| compound | space group | case | theory | result | experimental value |
|---|---|---|---|---|---|
| anti-ReO3 Cu3N | - | biaxially strained by +0.8% in the (110) plane | r2SCAN meta-GGA | calculated density 6.213 g/cc; ⟨dNN⟩ 1.897 Å; min. Cu–1NN distance 1.893 Å; longest Cu bond length in the first coordination shell 1.909 Å; out-of-plane strain normal to (110) -0.868 % | unstrained Cu3N (Pm-3m): density = 5.84 g/cm³ (298 K) |
| Pb3SnS4 | P4/mmm | Pm-3m order | r2SCAN meta-GGA | calculated density 6.882 g/cc; ⟨dNN⟩ 2.966 Å | - |
| PdCuGa2 | P4/mmm | - | r2SCAN meta-GGA | calculated density 9.198 g/cc; ⟨dNN⟩ 2.622 Å | - |
| Ga7P2Bi2Sb3 | R3m | - | r2SCAN meta-GGA | calculated density 5.821 g/cc; ⟨dNN⟩ 2.544 Å; cell parameter a 4.248 Å; c-axis lattice parameter 73.00 Å; average of the 4 shortest interatomic distances from the Bi site 2.683 Å | - |
| Al2 Cu2 Ir1 Ni2 Pt1 | P-4m2, No. 115 | - | r2SCAN meta-GGA | calculated density 11.26 g/cc; ⟨dNN⟩ 2.539 Å; cell parameter a 4.251 Å; c-axis lattice parameter 5.597 Å; average of the 8 shortest interatomic distances from the Ni site 2.545 Å | - |
| Ni1 Si3 Ti1 | Cmmm, No. 65 | - | DFT (PBEsol) | calculated density 4.527 g/cc; ⟨dNN⟩ 2.277 Å; cell parameter a 3.813 Å; lattice parameter b 20.08 Å; c-axis lattice parameter 3.656 Å; average of the 14 shortest interatomic distances from the Ti site 2.883 Å | - |
| Pt2 S1 Se5 W1 | P3m1, No. 156 | - | r2SCAN+rVV10 | calculated density 8.668 g/cc; ⟨dNN⟩ 2.500 Å; cell parameter a 3.584 Å; c-axis lattice parameter 17.24 Å; average of the 6 shortest interatomic distances from the W site 2.579 Å | - |
| Fe1 Ir5 | Pm, No. 6 | under 4 GPa pressure | DFT (PBEsol) | calculated density 20.79 g/cc; ⟨dNN⟩ 2.640 Å; average of the 12 shortest interatomic distances from the Fe site 2.656 Å | - |
| As3 S4 Sb1 Te2 | Cm, No. 8 | - | HSE06 hybrid DFT | calculated density 3.657 g/cc; ⟨dNN⟩ 2.384 Å; cell parameter a 12.16 Å; lattice parameter b 7.599 Å; c-axis lattice parameter 8.062 Å; angle between the a and c axes of the conventional cell 117.2 deg | - |
| Ag3 Co3 Sn2 | P-4m2, No. 115 | - | DFT (PBEsol) | calculated density 10.26 g/cc; ⟨dNN⟩ 2.650 Å; cell parameter a 4.155 Å; c-axis lattice parameter 6.914 Å; average of the 12 shortest interatomic distances from the Ag site 2.798 Å | - |
| Bi1 S1 | C2/m, No. 12 | under 3 GPa pressure | r2SCAN+D3(BJ) | calculated density 8.486 g/cc; ⟨dNN⟩ 2.819 Å; average of the 2 shortest interatomic distances from the Bi site 2.819 Å | Bi1 S1 (phase not stated) at ambient pressure: density = 7.7 g/cm³ |
| C2 Cd1 Ga1 Mn4 | P-6m2, No. 187 | - | r2SCAN meta-GGA | calculated density 7.306 g/cc; ⟨dNN⟩ 2.186 Å; cell parameter a 2.929 Å; c-axis lattice parameter 13.03 Å; average of the 12 shortest interatomic distances from the Cd site 2.918 Å | - |
| Ge2 Pd7 Si2 | P3m1, No. 156 | - | r2SCAN meta-GGA | calculated density 8.950 g/cc; ⟨dNN⟩ 2.462 Å; cell parameter a 3.979 Å; c-axis lattice parameter 12.80 Å; average distance from the Pd site to its first coordination shell 2.869 Å | - |
| Ti5Nb4Al | P4/mmm | - | r2SCAN meta-GGA | calculated density 6.170 g/cc; ⟨dNN⟩ 2.800 Å; cell parameter a 3.281 Å; c-axis lattice parameter 15.95 Å; average of the 14 shortest interatomic distances from the Nb site 3.005 Å | - |
| Hf1 Ni5 Sc4 | P4/mmm, No. 123 | - | r2SCAN meta-GGA | calculated density 6.886 g/cc; ⟨dNN⟩ 2.710 Å; cell parameter a 3.145 Å; c-axis lattice parameter 15.89 Å; average of the 8 shortest interatomic distances from the Hf site 2.665 Å | - |
| I3 Mn1 | P63/mcm, No. 193 | - | r2SCAN+rVV10 | calculated density 5.209 g/cc; ⟨dNN⟩ 2.785 Å; cell parameter a 6.919 Å; c-axis lattice parameter 6.699 Å; average of the 6 shortest interatomic distances from the Mn site 2.785 Å | - |